Computed values

Task: estimate the PET-OMat-S (machine-learned potential) result for the MgCa4 (100) surface (No. 87) (film 9.6 angstroms in thickness).
Answer: E_surf 0.49 J m⁻²

Q: What does DFT (PBEsol) give for the SnVTi2 (110) surface (No. 123) (film 7.0 angstroms in thickness)?
A: The average nearest-neighbor distance ⟨d_NN⟩ is 2.669 angstrom, the slab thickness between the outermost nuclei is 5.388 angstrom and the closest atom–atom distance is 2.559 angstrom.

Task: estimate the r2SCAN meta-GGA result for the Ta3S4 (0001) surface (No. 176) (film 6.6 angstroms in thickness).
Answer: workfunction 4.35 eV

Q: What does HSE06 hybrid DFT give for Ge-site Al (Al_Ge) (next to 2 Ge and 2 Si) in ordered Si0.5Ge0.5 (No. 146) (1 of 16 replaced) (remark: doubtful: it includes the strain energy of another functional's geometry)?
A: The energy of substitution is 0.24 eV.

Q: What does HSE06 hybrid DFT give for the AlCrZrC (11-20) surface (No. 187) (film 6.1 angstroms in thickness) (remark: doubtful)?
A: The workfunction is 3.20 eV.

Task: estimate the HSE06 hybrid DFT result for the GaInAg2Te4 (100) surface (No. 121) (film 6.3 angstroms in thickness).
Answer: E_surf 0.39 J m⁻²

Q: What does HISS give for SnCdEu (No. 186)?
A: The calculated E_g is 0.00 eV.

Q: What does HISS give for a neutral interstitial C atom (C_i) in NiMg (No. 194) (supercell size: 36 atoms)?
A: The density of electronic states g(E) within roughly 0.4 eV on either side of the Fermi level is 0.358 states/eV per atom.